MACE-MPA-0 (machine-learned potential) predicts that the (101) surface plane of SrNi₄In₂ (space group I4/mcm) (5.5 Å slab) has a surface energy of 1.0 J/m2.
SOGGA predicts that a scandium substitutional on tantalum (ScTa) (3-fold site) in hexagonal perovskite Ba₅Ta₄O₁₅ (1 of 4 replaced) has a net spin moment of the cell of 2.001 μB and a largest spin moment on one atom of 0.526 μB.
r²SCAN gives PtAuB₂ (space group F222) a volume of 14 Å³/atom.
PBEsol predicts that the (001) surface of MnP-type FeAs (space group Pnma) (5.9 Å film) (remark: not the ground state) has a work function of 4.9 eV.
r²SCAN gives a neutral Hf vacancy in Hf2Zr2Al3 (space group Cmmm) (28-atom cell, from the pure elements) a formation energy of 2.6 eV.
HSE06 predicts that a neutral silicon vacancy defect (VSi) (site 1 of 2) in ordered PtGe₀.₅Si₀.₅ (space group Pmc2₁) (32-atom supercell) has a density of states within about 0.4 eV of the Fermi level of 0.199 states/eV per atom.
PBEsol predicts that HgZn₂S₂Se (space group R3m) has a formation energy of -0.5 eV/atom.
PBEsol gives HfIrRhSn (space group I4̄m2) a bulk modulus of 213 GPa.
PBEsol gives Y₇Pt₂Se₂ (space group Imm2) a formation energy of -1.2 eV/atom.
LDA gives Ni₈Au (space group I4/mmm) (remark: doubtful: it includes the strain energy of another functional's geometry) a formation energy of 0.1 eV/atom.
SevenNet-0 (machine-learned potential) gives a neutral cobalt-on-nickel antisite defect (CoNi) in Zr₄CoNi (space group I422) (24 atoms per supercell, pure elements as reference) a formation energy of 0.1 eV.
r2SCAN+D4 predicts that the (100) surface of Cu2InAlTe4 (space group I-4) (15.2 Å film) has an ionization potential of 4.8 eV.